We ran RPBE ΔSCF on r2SCAN+rVV10 geometries on a surface W atom (bonded to H, O and 10 W; 1.2 Å below the adsorbate-free surface's top heavy atom) beside the adsorbed product of the step H2S → SH* + H* (H2S dissociates at a bond to H) on W(110), with half a layer of O in threefold hollows (2×1) (coverage 0.88 per nm²) (remark: its lab check passed, but had no case like this; the product may have lower forms) and found that its W 4f7/2 core-level binding energy relative to EF (calibrated against one experimental peak) is 31.55 eV and its EB(W 4f7/2) − EB(substrate W 4f7/2) is 0.15 eV.